DFT results

compound & system & functional & remark & result \\
\hline
bilayer of WSiGeN4 (N-Si-N-W-N-Ge-N from the bottom) on WSiGeN4 (N-Ge-N-W-N-Si-N from the bottom) midway between AbBcBbA BcCaCcB and AbBcBbA CaAbAaC stacking & stacking notation starts at the bottom, capitals mark anions & rev-vdW-DF2 & not checked against measurements & energy relative to AbBcBbA BcCaCcB stacking 13.34 meV per unit cell; interlayer spacing between the facing atomic planes 3.084 Å \\
bilayer of MoSiGeN4 (N-Si-N-Mo-N-Ge-N from the bottom) with its upper layer shifted 5/6 of the cell's long diagonal from AbBcBbA AbBcBbA stacking & sites lettered from the bottom, anions in capitals, AbBcBbA BcCaCcB is at 1/3 & r2SCAN+rVV10 & not checked against measurements & energy relative to AbBcBbA BcCaCcB stacking 40.52 meV per unit cell; interlayer spacing between the facing atomic planes 3.202 Å; electrostatic potential step (vacuum above minus below) -1074.3 mV \\